First-principles data

V2CuF12, oxygen dopant on a fluorine site (site 6 of 6) in a sheet, 2.08% O doping by DFT-r2SCAN => net spin moment of the cell 5 μB, largest spin moment on one atom 1.152 μB
ReGe5N6O3 (space group P1, triclinic), distant pair by DFT-PBEsol => net spin moment of the cell 2 μB, largest spin moment on one atom 0.397 μB, interaction energy of the pair (negative for attraction) -0.099 eV